| formula | space group | system | measured | theory | remark | result |
|---|---|---|---|---|---|---|
| Ge<sub>7</sub>Si<sub>3</sub> | Cm | In-for-Si substitution (site 3 of 3), substituted fraction x = 1/9 | - | r2SCAN | doubtful: it includes the strain energy of another functional's geometry | substitutional energy 0.55 eV |
| Co<sub>7</sub>Fe<sub>9</sub> | Pm-3m | - | - | PBEsol | - | unit-cell edge length a 5.600 Å |
| InN<sub>4</sub>Sc<sub>2</sub>Y | I4/mmm | neutral vacancy on the Y sublattice, periodic cell with 32 atoms | - | r2SCAN | - | average outward breathing displacement of the defect's nearest neighbours 0.070 Å; maximum atomic displacement in the host lattice 0.091 Å |
| (010)-oriented Hf<sub>2</sub>N<sub>5</sub>Ti<sub>2</sub>Zr surface | Imm2 | 8.8 Å slab | - | r²SCAN+rVV10 | - | D(E) averaged from about 0.2 eV below to about 0.2 eV above E<sub>F</sub> 0.455 states/eV per atom |
| Cl<sub>3</sub>Ti | - | 2D sheet | - | RPBE | - | electron affinity (EA) 5.08 eV |
| ZrHfN2 | P4/mmm | (110) surface, 11.3 Å film | - | revPBE | - | electron work function 2.05 eV |
| Cs<sub>2</sub>S<sub>3</sub> | Cmc2<sub>1</sub> | - | - | LDA | doubtful: it includes the strain energy of another functional's geometry | ΔE<sub>f</sub> -0.97 eV atom⁻¹ |
| D0a Ni<sub>3</sub>Ta | - | - | - | r2SCAN | doubtful: it includes the strain energy of another functional's geometry | ΔE<sub>f</sub> -0.33 eV atom⁻¹ |
| ScAlN2 | P4/mmm | - | - | WC | - | volume 10.0 Å3/atom |
| Al<sub>2</sub>Cu | Immm | Sn-for-Al substitution, substituted fraction x = 1/18 | - | LDA | - | D(E) averaged from about 0.4 eV below to about 0.4 eV above E<sub>F</sub> 0.336 states/eV per atom |
| (110)-oriented AlSb surface | - | 8.7 Å slab | ionisation energy 5.22 eV (single crystal, (110) face, 2e+17 carriers per cm³, 300 K, p-type, photoemission threshold) | PBEsol | - | ionization energy 4.89 eV |
| BiInO<sub>3</sub> | R32 | - | - | PBE | - | unit-cell edge length a 5.853 Å; c-axis lattice parameter 15.36 Å; crystallographic density D<sub>x</sub> 8.128 g/cm³; avg. NN distance r<sub>NN</sub> 2.253 Å; avg. distance from In to its 6 NNs 2.248 Å |
| GeSiTa | Fdd2 | - | - | LDA | - | unit-cell edge length a 4.825 Å; unit-cell parameter b 8.703 Å; c-axis lattice parameter 8.485 Å; crystallographic density D<sub>x</sub> 10.50 g/cm³; avg. NN distance r<sub>NN</sub> 2.564 Å; shortest interatomic distance d<sub>min</sub> 2.540 Å |
| Ge<sub>2</sub>Ni<sub>3</sub>Pd<sub>3</sub>Si | Pm | - | - | PBEsol | - | D(E) averaged from about 0.4 eV below to about 0.4 eV above E<sub>F</sub> 0.274 states/eV per atom |
| FeB-type TiSi | Pnma | (001) surface, 10.0 Å film | - | PBEsol | - | electron work function 4.14 eV |
| (001)-oriented B1 AlN surface | - | 14.2 Å slab | bulk AlN (P63mc): band gap 6.1 eV | HSE06@PBE | - | theoretical VBM–CBM gap 4.44 eV |
| (110)-oriented MoNiSi surface | F-43m | 9.8 Å slab | - | BLYP | - | D(E) averaged from about 0.2 eV below to about 0.2 eV above E<sub>F</sub> 1.223 states/eV per atom; spin polarisation of the electronic states near the Fermi level 28.87 %; largest local magnetic moment (spin contribution) 0.718 μ_B |
| KLa<sub>2</sub>RbTe<sub>4</sub> | C2/m | - | - | PBE | - | ΔE<sub>f</sub> -1.49 eV atom⁻¹ |
| MnNb | Cmmm | - | - | PBEsol | - | ΔE<sub>f</sub> 0.08 eV atom⁻¹ |
| HfZr<sub>3</sub> | P6<sub>3</sub>/mmc | - | - | PBE | - | D(E) averaged from about 0.2 eV below to about 0.2 eV above E<sub>F</sub> 0.932 states/eV per atom |
| SnGe7 | Amm2 | neutral Ge vacancy (site 5 of 5), 32-atom cell, Sn-rich | - | r2SCAN | - | defect formation enthalpy ΔH<sub>f</sub> 2.93 eV |
| Ge<sub>11</sub>Si<sub>2</sub>Sn<sub>3</sub> | Pm | - | - | SevenNet-l3i5 (machine-learned potential) | - | volume 25.5 Å3/atom |
| Zr2AlN3 | I4/mmm | (001) surface, 6.7 Å film | - | PET-OMat-S (machine-learned potential) | - | γ<sub>surf</sub> 1.26 J/m^2 |
| BaZn2Sn2 | P4/nmm | (100) surface, 9.5 Å film | - | PET-OMat-S (machine-learned potential) | - | γ<sub>surf</sub> 0.49 J/m^2 |
| C<sub>4</sub>Hf<sub>3</sub>Ti | C2/m | - | - | PBEsol | - | D(E) averaged from about 0.4 eV below to about 0.4 eV above E<sub>F</sub> 0.154 states/eV per atom |
| (11-20)-oriented AlGa<sub>2</sub>P<sub>3</sub> surface | P3m1 | 3.9 Å slab | - | PBEsol | - | avg. NN distance r<sub>NN</sub> 2.285 Å; vertical distance between the film's topmost and bottommost nuclei 2.354 Å; shortest interatomic distance d<sub>min</sub> 2.280 Å |
| CdGeV<sub>6</sub> | Pm-3 | - | - | PBE | doubtful | D(E) averaged from about 0.4 eV below to about 0.4 eV above E<sub>F</sub> 1.407 states/eV per atom |
| O<sub>8</sub>TaTi<sub>2</sub>V | Immm | - | - | PBE | - | crystallographic density D<sub>x</sub> 5.762 g/cm³; avg. NN distance r<sub>NN</sub> 1.982 Å; unit-cell edge length a 5.988 Å; unit-cell parameter b 6.590 Å; c-axis lattice parameter 6.654 Å; avg. distance from Ta to its 6 NNs 2.000 Å |
| (11-20)-oriented Al<sub>2</sub>NP surface | R3m | 5.2 Å slab | - | PET-OMat-S+D3(BJ) (machine-learned potential) | - | γ<sub>surf</sub> 1.09 J/m^2 |
| Si | - | - | bulk modulus 98.8 GPa (diamond) | Tersoff (force field) | - | bulk modulus B<sub>0</sub> 98 GPa |
| Al<sub>2</sub>BInSb<sub>4</sub> | Pmm2 | - | - | TPSS | - | D(E) averaged from about 0.4 eV below to about 0.4 eV above E<sub>F</sub> 0.053 states/eV per atom |
| hexagonal CW | - | Cl-for-C substitution, substituted fraction x = 1/18 | - | PBEsol | - | substitutional energy 3.33 eV |